Within r²SCAN+rVV10, TiMgAg2Se4 (space group I-4, no. 82) is found to have a VB1–VB2 splitting of 0.46 eV.

Ti3La2O9 (space group P-1, no. 2) was studied in r2SCAN, where its VB1–VB2 splitting equals 0.05 eV.

TbErO4 (space group Cm, no. 8) was studied in r2SCAN, where its VB1–VB2 splitting equals 0.10 eV.

Within r2SCAN, LaB3H12 (space group Fm-3c, no. 226) is found to have a VB1–VB2 splitting of 0.00 eV.

Within r²SCAN+rVV10, CsCd4P3 (space group P4/mmm) is found to have a VB1–VB2 splitting of 0.05 eV.

Within r²SCAN+rVV10, HoLa2Tl3Se6 (space group C2/m, no. 12) is found to have a VB1–VB2 splitting of 0.99 eV.

RhLuSr3O6 (space group R-3c, no. 167) was studied in r2SCAN, where its VB1–VB2 splitting equals 0.14 eV.

Within r²SCAN+rVV10, Ra2NH (space group P-3m1, no. 164) is found to have a VB1–VB2 splitting of 0.20 eV.

Al4SiO8 (space group C2/m, no. 12) was studied in r2SCAN, where its VB1–VB2 splitting equals 0.42 eV.

ordered LiI0.25Br0.5Cl0.25 (space group Pmn2_1, no. 31) was studied in r²SCAN+rVV10, where its VB1–VB2 splitting equals 0.00 eV.

Within r2SCAN, CsLiUF8 (space group I-4) is found to have a VB1–VB2 splitting of 0.09 eV.

BaCa(OH)2Cl2 (space group P3m1) was studied in r2SCAN, where its VB1–VB2 splitting equals 0.00 eV.

C18H28Cl4N4O10S2Zn (space group P-1, no. 2) was studied in r²SCAN+rVV10, where its VB1–VB2 splitting equals 0.03 eV.

C13H11ClO3 (space group P2_1, no. 4) was studied in r²SCAN+rVV10, where its VB1–VB2 splitting equals 0.00 eV.

CdOHBr (space group P6_3mc, no. 186) was studied in r²SCAN+rVV10, where its VB1–VB2 splitting equals 0.00 eV.

Within r2SCAN, ScZnAg2F7 (space group Imm2, no. 44) is found to have a VB1–VB2 splitting of 0.00 eV.